Computed values

formula	symmetry	system	method	result
orthorhombic W<sub>2</sub>Nb	Cmcm, no. 63	-2.4% biaxial strain in the (100) plane	r²SCAN	maximum first-shell Nb–neighbour separation r<sub>max</sub> 2.784 Å; strain perpendicular to the (100) plane 1.977 %
monoclinic Ta<sub>3</sub>Nb<sub>3</sub>As<sub>3</sub>Sb<sub>2</sub>P	C2, no. 5	at 4 GPa	r²SCAN	maximum first-shell Nb–neighbour separation r<sub>max</sub> 2.723 Å; volumetric change -2.296 %